Simulation summary

orthorhombic Ti$_{5}$Ta$_{2}$Nb (space group Fmm2), neutral Ti vacancy defect (v$_\text{Ti}$) (site 1 of 3), 32-atom supercell, elemental reference states by r2SCAN -> E$_{f}$ 2.37 eV
YFeIn5 (space group P4/mmm), neutral Y-on-Fe antisite, 28-atom cell, from the pure elements by HSE06 (remark: doubtful: it includes the strain energy of another functional's geometry) -> E$_{f}$ 0.53 eV